Computed values

formula & space group & system & theory & remark & surface energy [J/m²] \\
\hline
MgZn3S4 & P-43m & (110) surface & DFT (r2SCAN) & - & 0.58 \\
CaTaRh2 & P4/mmm & (001) surface & DFT (r2SCAN) & - & 0.89 \\
(105) tetragonal Ta3Ni2 surface & I4/mmm & no spin & DFT (r2SCAN) & - & 2.65 \\
(331) cubic Ag7Cd surface & Fm-3m & - & DFT (r2SCAN) & - & 1.02 \\
Zn3Ta2O8 & C2/c & (22-1) surface & DFT (r2SCAN) & - & 0.93 \\
(101) triclinic ordered Ge0.1875Si0.8125 surface & P1 & - & DFT (r2SCAN) & may be polar & 1.56 \\
Ca4SiN4 & P21/c & (001) surface & DFT (r2SCAN) & - & 1.00 \\
ThSi2 & P6/mmm & (10-11) surface & DFT (r2SCAN) & - & 0.97 \\
naumannite (Ag2Se) & - & (101) surface plane & r2SCAN+rVV10 & - & 0.58 \\
Ba4Sr2Y3Sb3O18 & P1 & (11-1) surface & DFT (r2SCAN) & - & 1.15 \\
CrGa4 & Im-3m & (310) surface, no spin & DFT (r2SCAN) & - & 1.73 \\
(20-21) hexagonal CeIr2B surface & P6222 & - & DFT (r2SCAN) & - & 1.64 \\